{"formula": "VInF3", "sg": "C2/m, monoclinic", "case": "(110) surface plane, t_film = 11.1 Å", "xc": "r²SCAN", "surface energy per unit area [J m-2]": 0.4}
{"formula": "TiNb10", "sg": "C2/m, monoclinic", "case": "(001) surface plane, t_film = 18.5 Å", "xc": "MS-PBEl", "remark": "doubtful: it includes the strain energy of another functional's geometry", "surface energy per unit area [J m-2]": 2.5}